{"formula": "thermal ALD cycle Ru(dmbd)(CO)3 / purge / O3 / purge for Ru on Ru(10-11)", "case": "doses: 10 Pa for 2 s then 100 Pa for 10 s, with 5 s purges, dmbd: 2,3-dimethylbutadiene", "xc": "a mean-field microkinetic model on RPBE//rev-vdW-DF2 (worse than guessing on published processes)", "remark": "this model missed its lab check; the precursor already loosens a ligand as it lands; the model has no sink for the precursor's carbon, so any that stays limits growth; saturation is unsure, as dense layers rebuild the surface; no growth of Ru, with solid RuO2 favoured; that may be false, as this functional puts deposition too far uphill", "net Ru loading per cycle at T = 100 °C [atoms/nm²]": 0.00}